Computed values

compound; space group; method; shear modulus (Hill average) [GPa]; Young's modulus (Hill average) [GPa]; elastic constant C11 [GPa]; elastic constant C12 [GPa]; elastic constant C13 [GPa]; elastic constant C33 [GPa]
Hf₂PtZn; P4mm, No. 99; MACE-MPA-0 (machine-learned potential); 51.21; 136.8; 189.0; 116.2; 118.9; 162.2